compound, symmetry, system, functional, remark, ΔE vs. lowest-energy terrace site [eV]
copper (Cu), Fm-3m, "atomic chlorine adsorbed on the (111) surface, non-reconstructed (332) vicinal, 11.7 Å terraces separated by close-packed type-B steps with triangular microfacets, Cl at the step in 2-fold coordination with edge Cu, Cl–Cl spacing 7.6 Å along the step", GGA-PBEsol, not checked against measurements, -0.28
ruthenium (Ru), P63/mmc, "atomic nitrogen adsorbed on the (0001) surface, (01-19) vicinal slab, no reconstruction, alternating A/B steps, avg. terrace width 10.5 Å, coverage: 1 N per 8.1 Å of step, site: hcp at B step (close-packed, triangular microfacet), N-Ru bonds: 1 edge + 2 terrace", GGA-PBEsol, not checked against measurements, 0.31